F-terminated Si(100)-(2×1) (one F per dimer atom), etch step (*Si)2(*SiF)SiF + CF3(g) → (*Si)(*SiF)SiF(CF3) + *Si• (CF3• breaking the Si-Si back bond), 1.18 nm² slab model
functional: HSE06-D3(BJ)//r²SCAN+rVV10 with a ωB97M-V cluster correction
remark: not checked against measurements
initial-state adsorption energy E_ad (negative for binding): -0.19 eV
energy of reaction (infinitely separated reactants to product): -0.61 eV

sapphire (alumina), hafnium at the aluminum position neighboring hafnium at the aluminum position, charge +1, spin 1/2, about D3 symmetry, nucleus: Hf with 6 O at 2.01 to 2.15 Å, part of the defect and with the most spin, mean of 2 alike
functional: PBEsol on HSE06 geometries
remark: hardly checked against measurements for such a metal; the orbital term is left out, and may be large; the isotropic part lacks core polarization
A_iso(¹⁷⁷Hf): 35.2 MHz
axial part (A∥ − A_iso)/2 of the ¹⁷⁷Hf hyperfine tensor: 7.39 MHz

Al(CH3CH(CH2)CH3)2(CH2CHCH2)(a) → Al(CH3CH(CH2)CH3)(CH2CHCH2)(a) + CH3CH(CH2)CH3(a) on Ni2Al3(10-11), Al-terminated
functional: optB88-vdW//rev-vdW-DF2
remark: this method puts whole depositions too far uphill
energy of reaction with all species adsorbed separately: -0.52 eV

polar orthorhombic hafnium oxide (space group Pca21), magnesium at the hafnium position, M_tot = 0 μ_B at q = 0, M_tot = 1 μ_B at q = -1
functional: HISS + one-dimensional multiphonon theory with HSE06 coupling
remark: one charge is never the lowest (negative U); the carrier changes its orbital on the way; one vibration describes it poorly; other routes probably dominate; such values missed their lab check badly, and real capture can be far faster
direct multiphonon hole capture cross-section at room temperature, charge state -1: 4e-22 cm²

niobium diboride (NbB2) (space group P6/mmm), rhenium at an interstitial site
functional: PBEsol on r²SCAN geometries
remark: not checked against measurements; it pushes an atom of B off its site
solution energy of Re relative to bulk Re: 8.94 eV

Pt(111)-(2×2)-O (θ = 1/4, fcc sites), surface Pt atom (bonded to 9 Pt, and to C of the adsorbate; 1.0 Å below the adsorbate-free surface's top heavy atom) beside the adsorbed product of the step RuCp2 → C10H9Ru* + H* (RuCp2 dissociates at a C-H bond of a ring), surface coverage 0.94 nm⁻²
functional: r²SCAN on r²SCAN+rVV10 geometries
remark: the program warned about the relaxation's electronic state; the product may have lower forms
Q_Bader of Pt (ground state): 0.09 e
Bader charge on Pt in the core-hole state, including the charge of the hole: 0.11 e

polar orthorhombic (Pca21) HfO2 with Sr on 6.25% of the cation sites and compensating vacancies on 3.12% of the O sites, film orientation (111), biaxial strain 0%, one Hf30Sr2O62 SQS, switching path: uniform, polar ↔ spacer layer swap
functional: HSE06 on r²SCAN+rVV10 geometries
calculated band gap E_g (at the transition state): 5.67 eV

gaseous Ti(SH), name: (sulfanyl)titanium
functional: G0W0@ωB97X-D3(BJ)//ωB97X-D3(BJ)
remark: not checked against measurements
IE of occupied level 1, numbered from the top with degenerate levels merged: 6.8 eV
IE of occupied level 2, numbered from the top with degenerate levels merged: 7.7 eV
IE of occupied level 3, numbered from the top with degenerate levels merged: 7.7 eV
IE of occupied level 4, numbered from the top with degenerate levels merged: 9.0 eV
IE of occupied level 5, numbered from the top with degenerate levels merged: 9.2 eV
IE of occupied level 6, numbered from the top with degenerate levels merged: 9.8 eV